According to DFT (r2SCAN), Pd$_{4}$CuH$_{2}$ (Immm, No. 71) has a density of 10.57 g/cc, a signed distance to the hull of all other phases (positive above) of 43 meV per atom, an E$_{coh}$ per atom of 3.63 eV per atom and an electronic density of states at the Fermi level N(E$_{F}$) of 0.31 per eV per atom.
At the r2SCANh level, Cu$_{4}$B$_{9}$Se$_{9}$ (P-1, No. 2) shows a net spin moment of 0.00 μB per atom.
At the r2SCAN+rVV10 level, the (111) facet of Cs$_{2}$GeCl$_{2}$F$_{2}$ (Pnma, No. 62) shows a surface energy σ of 0.27 J/m2.
At the r2SCAN+rVV10 level, the (100) facet of CuI (C2/m, No. 12) shows a surface energy σ of 0.12 J/m2.
According to r2SCAN+rVV10, CaHf3S6 (I41/amd) has a shear modulus μ of 43 GPa and a modulus of elasticity in tension of 106 GPa.
At the DFT (r2SCAN) level, TlGdTi$_{2}$O$_{6}$ (Pmn2$_{1}$, No. 31) shows a mean atomic volume of 12.0 Å3/atom.
At the hybrid DFT (HSE06) level, CaLaAs2 (P63/mmc) shows a calculated electronic band gap of 0.77 eV.
According to DFT (r2SCAN), K$_{2}$InGaSn$_{4}$ (I-42d, No. 122) has a net spin moment of 0.00 μB per atom.
At the the Boltzmann equation for a metal (on r2SCAN's electron-phonon coupling, with PBEsol's spin-orbit correction) level, Sc$_{2}$TlC (R-3m, No. 166) (spin-orbit: if heavy) shows a phonon contribution to the electrical resistivity at room temperature at the r2SCAN level, with any spin-orbit coupling (SOC) correction included of 15.69 micro-ohm cm, a phonon-limited resistivity along the most conductive direction at room temperature of 10.84 micro-ohm cm, an electrical resistivity anisotropy ratio (max/min) of 13.76, a r2SCAN electron mean free path at room temperature, including any spin-orbit correction of 22.1 nm, a Drude momentum relaxation time of electrons at room temperature in r2SCAN, with any spin-orbit coupling correction included of 31.1 fs and a r2SCAN resistivity of a square wire of width 8 nm at room temperature, including any spin-orbit correction of 24.6 micro-ohm cm.
According to DFT (r2SCAN), CoNi$_{8}$ (I4/mmm, No. 139) has a density of 9.27 g/cc, a signed distance to the hull of all other phases (positive above) of -1 meV per atom, an E$_{coh}$ per atom of 4.67 eV per atom and an electronic density of states at the Fermi level N(E$_{F}$) of 0.82 per eV per atom.
At the DFT (r2SCAN) level, SnWMo2O8 (P-1) shows a B$_{0}$ of 229 GPa.
According to DFT (r2SCAN), ZnSc$_{8}$Hf$_{6}$N$_{15}$ (R3m, No. 160) has an absolute reflectance anisotropy between polarizations at 633 nm of 14 points and a red-green coordinate a* minus yellow-blue coordinate b* of 60.